Calculated properties

According to r2SCAN+rVV10, TlFeO2 (#4) has a shear modulus of elasticity of 18 GPa and a Young modulus of 46 GPa.
At the r2SCAN+U+rVV10 level, ZnFeOCl3 (#4) shows a shear modulus of elasticity of 8 GPa and a Young modulus of 20 GPa.
According to r2SCAN meta-GGA, Ba2LaSnTe2 (P-3m1) has a shear modulus of elasticity of 16 GPa and a Young modulus of 42 GPa.
According to r2SCAN meta-GGA, Pt2FeGa (#139) has a shear modulus of elasticity of 70 GPa and a Young modulus of 190 GPa.
According to r2SCAN meta-GGA, YMn2ScO6 (#157) has a shear modulus of elasticity of 78 GPa and a Young modulus of 205 GPa.
At the r2SCAN meta-GGA level, LiBa3RuNb4O15 (Cm) shows a shear modulus of elasticity of 58 GPa and a Young modulus of 149 GPa.
At the r2SCAN meta-GGA level, LiC10 (#65) shows a shear modulus of elasticity of 116 GPa and a Young modulus of 276 GPa.
At the r2SCAN+U level, Mg2MnVO4 (#166) shows a shear modulus of elasticity of 106 GPa and a Young modulus of 263 GPa.